* (100) surface of TiN, initially bare, with 16.8 hydrogen atoms added per square nanometer, recoil ejection of NH3 from the surface, whole NH$_{3}$ group kicked along the outward surface normal, 1 N–Ti bond to the surface, group's N atom 0.49 Å below the topmost atom, 0.71 nm² cell, 0 K: r2SCAN molecular dynamics (remark: not checked against measurements) estimated outward kinetic energy of the ejected NH$_{3}$ after a recoil of 2.438 eV 0.88 eV
* surface Si$_{3}$H$_{8}$ splitting into SiH$_{3}$SiH$_{2}$ and SiH$_{3}$, all adsorbed, on Ru/Si-terminated CsCl-type RuSi(110) precovered with 14.4 Si per nm², 0.97 nm² surface supercell: r2SCAN+rVV10//rev-vdW-DF2 (remark: the same calculation in rev-vdW-DF2 missed its lab check on clean surfaces' barriers) barrier height from the adsorbed reactant to the transition state 1.13 eV, transition-state energy relative to the gas-phase reactant 0.61 eV